Computed values

compound, system, theory, remark, result
"fluorinated wurtzite ZnO(10-10), with 11.9 F per nm²", "C atom (bonded to 3 H and C) of intact adsorbed EtSH, coverage 0.75 per nm²", r2SCAN ΔSCF on r2SCAN+rVV10 geometries, "its lab check passed, but had no case like this; the surface is metastable, as it has a lower form; a bond of the surface opens", "C 1s binding energy (referenced to the vacuum level of the adsorbate-free surface, calibrated to one measured line) 291.42 eV"
Mo(110) (clean surface), "C atom (bonded to O and S, and to 2 Mo of the surface) of intact adsorbed COS, surface concentration Γ = 0.89 nm⁻²", r2SCAN ΔSCF on r2SCAN+rVV10 geometries, "its lab check passed, but had no case like this; partly dissociated, with a bond stretched by over 18%; at best metastable, as a reacted form is lower", C 1s core-level binding energy relative to EF (calibrated against one experimental peak) 284.83 eV
(0001) face of beta-Si3N4 bearing 6.0 NH2 and 6.0 NH species per square nanometre, "C atom (in a molecule with no bond to the surface; bonded to 2 C and 2 Co) of intact adsorbed dicobalt hexacarbonyl tert-butylacetylene, surface concentration Γ = 0.67 nm⁻²", r2SCAN ΔSCF on r2SCAN+rVV10 geometries, "its lab check passed, but had no case like this; less sure, as electrons probably drifted into a level that the hole pulls down", "C 1s binding energy (referenced to the vacuum level of the adsorbate-free surface, calibrated to one measured line) 289.35 eV"
Pt(111) (clean surface), "C atom (in CO; bonded to O, and to 2 Pt of the surface) of the adsorbed product of the step CoCp(CO)2 → Co(C5H5)(CO)* + CO*, surface concentration Γ = 0.94 nm⁻²", RPBE ΔSCF on r2SCAN+rVV10 geometries, "its lab check passed, but had no case like this; not fully relaxed in its magnetic state; the product may have lower forms", C 1s core-level binding energy relative to EF (calibrated against one experimental peak) 285.96 eV
Cu(111) (clean surface), "C atom (bonded to 2 H, N and C) of intact adsorbed (3-dimethylaminopropyl)dimethylindium, surface concentration Γ = 1.14 nm⁻²", r2SCAN ΔSCF on r2SCAN+rVV10 geometries, "its lab check passed, but had no case like this; partly dissociated, with a bond stretched by over 18%; at best metastable, as a reacted form is lower", C 1s core-level binding energy relative to EF (calibrated against one experimental peak) 285.32 eV
a-HfO2 (6.7 OH/nm²), "C atom (in C4H13HfN2O; bonded to 3 H and N; one of 4 alike) of the adsorbed product of the step O-Hf(NMe2)3* + H2O → O-Hf(NMe2)2(OH)* + HNMe2 (earlier: Hf(NMe2)4 binds at O-H and loses NMe2 as HNMe2), surface concentration Γ = 0.84 nm⁻²", PBEsol ΔSCF on r2SCAN+rVV10 geometries, "its lab check passed, but had no case like this; one small patch, and a learned potential made the glass; the product may have lower forms", "C 1s binding energy (referenced to the vacuum level of the adsorbate-free surface, calibrated to one measured line) 289.92 eV"
α-cristobalite SiO2(101) slab with single (Q3) silanols at a coverage of 4.9 nm⁻², "C atom (in CH3AlClO3; bonded to 2 H, O and Al) of the adsorbed product of the step O-AlMeCl* + O3 → O-AlCl(CH2-OOOH)* (earlier: AlMe2Cl monomer binds at O-H and loses Me as CH4), surface concentration Γ = 0.61 nm⁻²", HSE06 ΔSCF on r2SCAN+rVV10 geometries, "its lab check passed, but had no case like this; the product may have lower forms", "C 1s binding energy (referenced to the vacuum level of the adsorbate-free surface, calibrated to one measured line) 291.13 eV"
adsorbate-free cubic-phase TaN(100) with structural distortion, "C atom (bonded to 2 H and 2 C) of intact adsorbed EtCOOH, surface concentration Γ = 0.65 nm⁻²", PBEsol ΔSCF on r2SCAN+rVV10 geometries, "its lab check passed, but had no case like this; the thin slab distorts; the surface is metastable, as it has a lower form; the slab is probably too thin, so it may be 0.4 eV off; at best metastable, as a reacted form is lower; the hole is probably overscreened in this small cell", C 1s core-level binding energy relative to EF (calibrated against one experimental peak) 286.00 eV
bare Ta(110), "C atom (bonded to O and 2 C, and to Ta of the surface) of intact adsorbed acetylacetone (enol), coverage 0.81 per nm²", RPBE ΔSCF on r2SCAN+rVV10 geometries, "its lab check passed, but had no case like this", C 1s core-level binding energy relative to EF (calibrated against one experimental peak) 285.53 eV
bare m-ZrO2(-111) surface, "C atom (bonded to H, O and 2 C) of intact adsorbed AlMe2(OiPr), surface concentration Γ = 0.75 nm⁻²", r2SCAN ΔSCF on r2SCAN+rVV10 geometries, "its lab check passed, but had no case like this", "C 1s binding energy (referenced to the vacuum level of the adsorbate-free surface, calibrated to one measured line) 291.57 eV"
"Cl/Ge(100)-(2×1) (1 ML, one Cl per dimer atom)", "C atom (in C8H24HfN4; bonded to 3 H and N; C-N 1.45 Å; one of 6 alike) of reacted Hf(NMe2)4 (turned into C8H24ClHfN4 (with Cl from the slab, on Ge)), surface concentration Γ = 0.78 nm⁻²", PBEsol ΔSCF on r2SCAN+rVV10 geometries, "its lab check passed, but had no case like this; other products may be lower", "C 1s binding energy (referenced to the vacuum level of the adsorbate-free surface, calibrated to one measured line) 290.71 eV"
clean β-Ga2O3(010) surface, "C atom (bonded to 3 F and C; C-F 1.32 to 1.41 Å, C-C 1.50 Å) of intact adsorbed hexafluoroacetylacetone (enol), surface concentration Γ = 0.73 nm⁻²", r2SCAN ΔSCF on r2SCAN+rVV10 geometries, "its lab check passed, but had no case like this; the surface is metastable, as it has a lower form; at best metastable, as a reacted form is lower; a bond of the surface opens; less sure, as electrons probably drifted into a level that the hole pulls down", "C 1s binding energy (referenced to the vacuum level of the adsorbate-free surface, calibrated to one measured line) 298.61 eV"
"hydroxylated α-Al2O3(1-102) (4.1 terminal OH/nm², 4.1 bridging OH/nm²)", "C atom (bonded to 2 H, O and C) of intact adsorbed EtOH, surface concentration Γ = 0.82 nm⁻²", PBEsol ΔSCF on r2SCAN+rVV10 geometries, -, "C 1s binding energy (referenced to the vacuum level of the adsorbate-free surface, calibrated to one measured line) 291.71 eV"
Ir(111) surface with a 1/4 ML (2×2) oxygen overlayer in fcc hollow sites, "C atom (bonded to 3 H and N; C-N 1.38 Å; one of 3 alike) of intact adsorbed Al(NMe2)3, surface concentration Γ = 0.98 nm⁻²", PBEsol ΔSCF on r2SCAN+rVV10 geometries, "its lab check passed, but had no case like this", C 1s core-level binding energy relative to EF (calibrated against one experimental peak) 284.73 eV
bare W(110), "C atom (bonded to 3 H and N; one of 6 alike) of intact adsorbed ZrCp(NMe2)3, coverage 0.88 per nm²", PBEsol ΔSCF on r2SCAN+rVV10 geometries, "its lab check passed, but had no case like this; partly dissociated, with a bond stretched by over 18%", C 1s core-level binding energy relative to EF (calibrated against one experimental peak) 285.49 eV
"Si(100)(2×1) with 0.5 ML OH and 0.5 ML H paired on each dimer, with OH confined to one side of the row", "C atom (in a molecule with no bond to the surface; bonded to H and 2 N; C-N 1.32 to 1.35 Å) of intact adsorbed 1,2,4-triazole, surface concentration Γ = 0.85 nm⁻²", r2SCAN ΔSCF on r2SCAN+rVV10 geometries, "the surface is metastable, as it has a lower form", "C 1s binding energy (referenced to the vacuum level of the adsorbate-free surface, calibrated to one measured line) 291.01 eV"